1. monoclinic TaV5C3 (space group C2/m): r2SCAN average net Bader charge per Ta atom 1.05 e, average net Bader charge per V atom 1.03 e, average net Bader charge per C atom -2.07 e
2. monoclinic Tl3CrSb2Te6 (space group C2/m): r²SCAN+rVV10 average net Bader charge per Tl atom 0.43 e, average net Bader charge per Cr atom 1.04 e, average net Bader charge per Sb atom 0.65 e, average net Bader charge per Te atom -0.60 e
3. rhombohedral FeCrO3 (space group R-3): r²SCAN+U average net Bader charge per Fe atom 1.89 e, average net Bader charge per Cr atom 1.89 e, average net Bader charge per O atom -1.26 e
4. K3La3PaS8 (space group R-3m): r²SCAN+rVV10 average net Bader charge per K atom 0.82 e, average net Bader charge per La atom 1.93 e, average net Bader charge per Pa atom 2.23 e, average net Bader charge per S atom -1.31 e
5. rhombohedral Na4ThNp3S8 (space group R-3m): r2SCAN average net Bader charge per Na atom 0.87 e, average net Bader charge per Th atom 2.25 e, average net Bader charge per Np atom 1.80 e, average net Bader charge per S atom -1.39 e
6. tetragonal Y2TaPd9 (space group P4/mmm): r2SCAN average net Bader charge per Y atom 1.72 e, average net Bader charge per Ta atom 1.61 e, average net Bader charge per Pd atom -0.56 e
7. orthorhombic ScAgGe (space group Pnma): r2SCAN average net Bader charge per Sc atom 1.57 e, average net Bader charge per Ag atom -0.44 e, average net Bader charge per Ge atom -1.14 e
8. tetragonal Ca2Ag2In (space group P4/mbm): r2SCAN average net Bader charge per Ca atom 1.37 e, average net Bader charge per Ag atom -1.04 e, average net Bader charge per In atom -0.66 e